Computed values

La15ReO16Se4S8 (space group Pmm2); r2SCAN; largest atomic moment 1.73 μB; magnetisation 0.00 T; lead of parallel spins over the best other order -2 meV per magnetic atom
Fe2Ga (space group Pnma); r2SCAN; largest atomic moment 2.72 μB; magnetisation 1.58 T; size of the spin polarisation at Fermi level 21 %; lead of parallel spins over the best other order 102 meV per magnetic atom
KTi6Nb3Pb2Sn3 (space group C2/m); a learned potential, on a structure that the potential relaxed and DFT didn't; volume by a learned potential, on a structure that it relaxed and DFT didn't 21.33 Å³ per atom; formation energy by a learned potential, on a structure that it relaxed and DFT didn't -0.284 eV per atom; energy above rivals by a learned potential, on a structure that it relaxed and DFT didn't 60 meV per atom
chalcopyrite MgSnAs2 (space group I-42d), interstitial H; r2SCAN; volume that one added H atom takes up 14.3 Å³; change of the cell's net moment with one H atom added 0.00 μB
Ag2Se (space group P212121); r2SCAN; calculated band gap 0.00 eV; vs measured: band gap 0.07 eV (approximate)
K2Co3Ga13 (space group Pmma); r²SCAN+rVV10; density 5.99 g/cm³; energy above competing phases 44 meV/atom; cohesive energy 3.30 eV/atom; states at Fermi level 0.31 per eV per atom
ordered Hf0.5Zr0.5O2 (space group P2_1/c, monoclinic); r2SCAN; shear modulus 104 GPa; Young's modulus 269 GPa
Ra4CuAsS3 (space group P4/nmm); HSE06; calculated band gap 0.00 eV
MoNiBi4 (space group P21212); r²SCAN+rVV10; net moment 0.00 μB/atom
Ca7Cu8NiO16 (space group Amm2, orthorhombic); r²SCAN+U; energy of formation -1.88 eV/atom
LaBiOS2 (space group R-3m); r²SCAN+rVV10; energy of formation -1.96 eV/atom
ScTiN2 (space group R-3m), (10-14) surface; r2SCAN; work function 2.44 eV